Relaxed structures from a DFT study of the gas-phase ligand exchange RuF5 + SiH2I2 → RuF4I + SiH2FI

They can include metastable forms and fragments. Learned potentials proposed many of the starting structures.

An intermediate (5 F, 2 H, 2 I, 1 Ru and 1 Si atoms, quartet), relaxed in ωB97X-D3(BJ):
11
pbc="F F F"
Ru -0.781 1.088 -0.346
F -0.905 2.46 -1.56
F -2.222 1.708 0.626
F 0.458 1.935 0.752
F -0.427 -0.79 0.964
F -1.796 -0.125 -1.305
I 2.571 0.657 2.257
Si 0.505 -1.745 0.023
H -0.375 -2.698 -0.665
H 1.567 -2.337 0.844
I 1.405 -0.153 -1.59

An intermediate (5 F, 2 H, 2 I, 1 Ru and 1 Si atoms, quartet), relaxed in ωB97X-D3(BJ):
11
pbc="F F F"
Ru -1.481 0.671 -0.004
F -0.451 1.221 -1.449
F -2.029 2.38 0.42
F 0.54 0.86 1.066
F -2.999 0.316 -0.98
F -2.093 -0.083 1.561
I 2.745 -2.775 -1.258
Si 1.506 -0.27 0.364
H 2.185 0.382 -0.754
H 2.297 -0.86 1.448
I -0.219 -1.843 -0.414
